| crystal | symmetry | system | theory | result |
|---|---|---|---|---|
| YScN2 | C2 | +2% biaxial strain in the (010) plane | DFT-r2SCAN | maximum first-shell bond length around yttrium 2.457 Å; perpendicular strain ε_⊥ along the (010) normal -0.905 % |
| Y2C3N6 | C2/m | +1% uniaxial strain along [010] | DFT-HSE06 | maximum first-shell bond length around yttrium 2.499 Å; average lateral strain -0.219 % |
| Y2S3 | Fddd | +1% biaxial strain in the (001) plane | DFT-r2SCAN | maximum first-shell bond length around yttrium 2.808 Å; perpendicular strain ε_⊥ along the (001) normal -0.564 % |
| LaY5Sc2O12 | P1 | at 9 GPa | DFT-r2SCAN | maximum first-shell bond length around yttrium 2.330 Å; relative volume variation -5.256 % |